Computed values

crystal, space group, method, result
Co₃Fe₂Ni₆Ru, Cm, MACE-MPA-0 (machine-learned potential), shear modulus (VRH average) 87.83 GPa; VRH Young's modulus 227.8 GPa; highest Γ-point phonon frequency of the simulation cell 241.3 cm^-1; excess enthalpy over a mechanical mixture of R3m FeCoNi₂ and R3m RuCoNi₂ -1.515 meV atom⁻¹; Poisson's ratio (Hill) 0.297; longitudinal sound velocity vl (polycrystalline) 5.805 km/s
AlGa₂Li₃O₅S, P1, SevenNet-0 (machine-learned potential), shear modulus (VRH average) 41.34 GPa; VRH Young's modulus 110.0 GPa; highest Γ-point phonon frequency of the simulation cell 552.9 cm^-1; excess enthalpy over a mechanical mixture of C2/m Li₃Ga₂AlO₆ and C2/m Li₃Ga₂AlS₆ 88.57 meV atom⁻¹; Poisson's ratio (Hill) 0.331; longitudinal sound velocity vl (polycrystalline) 6.328 km/s
Pt₃Se₂Te₄, Cm, SevenNet-l3i5 (machine-learned potential), "shear modulus (VRH average) 11.23 GPa; VRH Young's modulus 28.54 GPa; Poisson's ratio (Hill) 0.271; longitudinal sound velocity vl (polycrystalline) 2.007 km/s; speed of sound (shear waves, polycrystal) 1.125 km/s; θD from elastic constants 125.7 K"
N₃Ta₂W, P-62m, PET-MAD-S 1.6 (machine-learned potential), shear modulus (VRH average) 172.1 GPa; VRH Young's modulus 439.6 GPa; elastic modulus C11 545.9 GPa; elastic modulus C12 282.4 GPa; elastic modulus C13 145.2 GPa; elastic modulus C33 720.6 GPa